First-principles data

monoclinic In2AgZn in Pm was studied in BEEF-vdW, where its N(E) within ~0.2 eV of EF equals 0.379 states/eV per atom.